Simulation summary

Q: What does r2SCAN+rVV10 give for GeAsSe glass (atomic ratio Ge:As:Se = 27:19:54) (remark: a learned potential made the glass)?
A: The density is 4.386 g/cm³, the modulus of elasticity is 18.586 GPa, the average coordination number is 2.703, the bond length averaged over all bonds is 2.414 Å and the formation energy per atom (E_form) is -0.128 eV per atom.

Q: What does r2SCAN give for non-crystalline TaNiSiB (atomic ratio Ta:Ni:Si:B = 62:7:23:8) (remark: a learned potential made the glass)?
A: The density is 13.1 g/cm³.

Task: estimate the r2SCAN result for non-crystalline WAlTa (atomic ratio W:Al:Ta = 75:18:7) (remark: a learned potential made the glass).
Answer: density 15.878 g/cm³, average coordination number 12.67, bond length averaged over all bonds 2.863 Å and formation energy per atom (E_form) 0.257 eV per atom

Q: What does r2SCAN+rVV10 give for La₃₂.₄Ta₃.₄Hf₂.₃O₆₁.₈ glass (remark: a learned potential made the glass)?
A: The density is 6.554 g/cm³, the modulus of elasticity is 81.831 GPa, the mean number of nearest neighbours around a cation is 6.413, the bond length averaged over all bonds is 2.405 Å and the formation energy per atom (E_form) is -3.638 eV per atom.

Task: estimate the r2SCAN+rVV10 result for Zr₁₅.₃Nb₁₂.₅Hf₃.₄O₆₈.₈ glass (remark: a learned potential made the glass).
Answer: density 5.380 g/cm³, modulus of elasticity 106.076 GPa, mean number of nearest neighbours around a cation 6.195, bond length averaged over all bonds 2.071 Å and formation energy per atom (E_form) -3.314 eV per atom

Task: estimate the r2SCAN+rVV10 result for Ta₂₇.₃Ge₁.₄O₇₁.₂ glass (remark: a learned potential made the glass).
Answer: density 7.18 g/cm³

Q: What does r2SCAN+rVV10 give for Y₂₉.₉Al₆.₃Si₃.₁O₆₀.₆ glass (remark: a learned potential made the glass)?
A: The density is 4.702 g/cm³, the modulus of elasticity is 107.439 GPa, the mean number of nearest neighbours around a cation is 5.796, the bond length averaged over all bonds is 2.202 Å and the formation energy per atom (E_form) is -3.678 eV per atom.

Task: estimate the r2SCAN+rVV10 result for amorphous Hf57Zr43 oxide (remark: a learned potential made the glass).
Answer: density 7.845 g/cm³, modulus of elasticity 153.495 GPa, mean number of nearest neighbours around a cation 6.590, bond length averaged over all bonds 2.121 Å and formation energy per atom (E_form) -3.705 eV per atom

Task: estimate the a learned potential result for amorphous Si62Al38 oxynitride with 7% N.
Answer: density 2.485 g/cm³, total atomic number density 74.252 atoms/nm³ and mean cation co-ordination number 4.093

Q: What does r2SCAN+rVV10 give for Si₂₃.₁Zn₁₅.₄O₆₁.₅ glass (remark: a learned potential made the glass)?
A: The density is 3.23 g/cm³.

Q: What does r2SCAN+rVV10 give for Hf₃₆.₅Si₁.₉O₃₀.₈N₃₀.₈ glass (remark: a learned potential made the glass)?
A: The density is 9.96 g/cm³.

Task: estimate the r2SCAN+rVV10 result for GaGeSiTe glass (atomic ratio Ga:Ge:Si:Te = 26:29:14:31) (remark: a learned potential made the glass).
Answer: density 5.055 g/cm³, modulus of elasticity 55.553 GPa, average coordination number 3.617, bond length averaged over all bonds 2.560 Å and formation energy per atom (E_form) -0.020 eV per atom

Q: What does r2SCAN give for non-crystalline NiTiMo (atomic ratio Ni:Ti:Mo = 54:27:19) (remark: a learned potential made the glass)?
A: The density is 7.97 g/cm³.

Task: estimate the r2SCAN+rVV10 result for Si₂₁.₅Mg₁₁.₄K₅.₃Zn₂.₄O₅₉.₄ glass (remark: a learned potential made the glass).
Answer: density 2.631 g/cm³, modulus of elasticity 64.483 GPa, mean number of nearest neighbours around a cation 4.635, bond length averaged over all bonds 2.043 Å and formation energy per atom (E_form) -2.857 eV per atom

Q: What does r2SCAN+rVV10 give for Hf₂₄.₇Si₃Zr₃Ta₂.₃O₆₇.₁ glass (remark: a learned potential made the glass)?
A: The density is 8.46 g/cm³.

Task: estimate the r2SCAN+rVV10 result for amorphous Ti68La32 oxide (remark: a learned potential made the glass).
Answer: density 4.928 g/cm³, modulus of elasticity 107.873 GPa, mean number of nearest neighbours around a cation 6.481, bond length averaged over all bonds 2.187 Å and formation energy per atom (E_form) -3.514 eV per atom

Q: What does r2SCAN+rVV10 give for amorphous Ge29Sb14Se57 (remark: a learned potential made the glass)?
A: The density is 4.81 g/cm³.

Q: What does r2SCAN give for amorphous Cu58Mo42 (remark: a learned potential made the glass; the alloy has partly unmixed; some cells are partly ordered)?
A: The density is 9.41 g/cm³.

Task: estimate the r2SCAN+rVV10 result for GeAsSe glass (atomic ratio Ge:As:Se = 20:44:36) (remark: a learned potential made the glass).
Answer: density 4.49 g/cm³

Task: estimate the r2SCAN result for non-crystalline MoFeZrW (atomic ratio Mo:Fe:Zr:W = 56:27:11:6) (remark: a learned potential made the glass).
Answer: density 9.556 g/cm³, average coordination number 12.767, bond length averaged over all bonds 2.843 Å and formation energy per atom (E_form) 0.281 eV per atom

Q: What does r2SCAN+rVV10 give for La₁₂.₈Nb₁₁.₄Hf₉.₄O₆₆.₄ glass (remark: a learned potential made the glass)?
A: The density is 6.519 g/cm³, the modulus of elasticity is 93.625 GPa, the mean number of nearest neighbours around a cation is 6.520, the bond length averaged over all bonds is 2.246 Å and the formation energy per atom (E_form) is -3.472 eV per atom.

Task: estimate the r2SCAN+rVV10 result for Si₂₅.₂Mg₁₆.₁O₄₃.₅N₁₅.₃ glass (remark: a learned potential made the glass).
Answer: density 2.805 g/cm³, modulus of elasticity 120.987 GPa, mean number of nearest neighbours around a cation 4.328, bond length averaged over all bonds 1.839 Å and formation energy per atom (E_form) -2.453 eV per atom

Task: estimate the r2SCAN+rVV10 result for Ta₁₉.₄La₇.₇Al₅.₂O₆₇.₇ glass (remark: a learned potential made the glass).
Answer: density 7.053 g/cm³, modulus of elasticity 95.974 GPa, mean number of nearest neighbours around a cation 6.094, bond length averaged over all bonds 2.125 Å and formation energy per atom (E_form) -3.263 eV per atom

Task: estimate the a learned potential result for GaGeTe glass (atomic ratio Ga:Ge:Te = 6:29:65).
Answer: density 5.300 g/cm³, total atomic number density 29.504 atoms/nm³ and average coordination number 2.845